Crystal & Space group & Case & Method & Remark & Transition level above valence band (+4/+2) [eV] \\
\hline
B-Nb$_2$O$_5$ & C2/c, No. 15 & Pt interstitial & G0W0@r2SCAN + r2SCAN relaxation energies & a lower state may be missing; spin-orbit coupling matters here, and is left out; less sure for a partly filled d or f shell; an unsure finite-size correction; the host's gap is unsure; not converged with the cell's size; not checked against measurements & 2.45 \\